HSEsol predicts that hcp Er (remark: 4f moments left out) has a spin moment of Er of 0.35 μB. Measurements on it find an ordered moment of 9 μB (hcp, for Er, neutron diffraction).